{"formula": "monoclinic Na₂GeO₃", "sg": "C2/m", "xc": "HISS", "HISS-predicted energy gap [eV]": 6.13, "calculated HISS minimum direct gap minus fundamental gap [eV]": 0.17}
{"formula": "trigonal Ti₆N₇", "sg": "P3̄m1", "xc": "r²SCAN+rVV10", "modulus of rigidity [GPa]": 186, "elastic modulus (E) [GPa]": 460}
{"formula": "tetragonal Al₇Li₂O₂N₆F", "sg": "I4̄m2", "xc": "DFT (r2SCAN)", "heat of formation [eV atom⁻¹]": -2.06}
{"formula": "monoclinic Ti₅KO₈", "sg": "Cm", "xc": "DFT (r2SCAN)", "magnetic moment per atom [μB per atom]": 0.14}
{"formula": "orthorhombic Ni₄ScSi", "sg": "Cmmm", "xc": "DFT (PBEsol)", "heat of formation [eV atom⁻¹]": -0.63}
{"formula": "NiMnF8", "sg": "C2/m", "xc": "r²SCAN+rVV10", "modulus of rigidity [GPa]": 21, "elastic modulus (E) [GPa]": 53}
{"formula": "tetragonal GaCu₂Sc", "sg": "P4/mmm", "xc": "DFT (r2SCAN)", "modulus of rigidity [GPa]": 25, "elastic modulus (E) [GPa]": 69}
{"formula": "tetragonal GeS₂", "sg": "I4̄2d", "case": "Ga_{Ge}", "xc": "derived from HSE06, and from the study of a defect (r²SCAN, against HSE06's band edges, with one trapped carrier's self-interaction removed)", "depth of the dopant acceptor level from the nearest band edge [eV]": 1.88}
{"formula": "orthorhombic Ba₃KSiS₃", "sg": "Pban", "xc": "DFT (r2SCAN)", "incompressibility [GPa]": 34}
{"formula": "monoclinic CrCa₁₆Cs₁₅I₁₆Br₃₂", "sg": "Cm", "xc": "r²SCAN0", "remark": "the magnetic order is undecided", "max. atomic moment [μ_B]": 4.22, "magnetisation μ_0M [T]": 0.02}
{"formula": "BiCrO3", "sg": "Pnma", "xc": "r²SCAN+U", "magnetic moment per atom [μB per atom]": 0.00, "measured": "BiCrO3 (C2/c): saturation moment per atom 0.01 μB (in a saturating field, approximate weak net moment of antiferromagnet, below 120 K)"}
{"formula": "rhombohedral ordered Mg₀.₂Zn₀.₈Al₂O₄", "sg": "R3m", "xc": "DFT (r2SCAN)", "incompressibility [GPa]": 205}
{"formula": "monoclinic BiNaO₃", "sg": "C2/m", "xc": "r²SCAN+rVV10", "heat of formation [eV atom⁻¹]": -1.28}
{"formula": "monoclinic SrKSiTe₃", "sg": "C2/m", "xc": "derived from HSE06, and from the study of doping limits (r²SCAN, against HSE06's band edges)", "doping-limit window width [eV]": 0.73}
{"formula": "cubic PtSi₂(111) surface", "sg": "Fm3̄m", "case": "slab: large", "xc": "DFT (r2SCAN)", "adsorption energy E_ads of H at the r2SCAN level [eV]": -0.48, "DFT-r2SCAN CO adsorption energy [eV]": -0.36, "r2SCAN adsorption energy of H relative to that of CO [eV]": -0.11}
{"formula": "tetragonal GaInZnP₄H₄", "sg": "I4̄", "xc": "hybrid DFT (HSE06)", "ΔE vs. competing phases [meV per atom]": 27}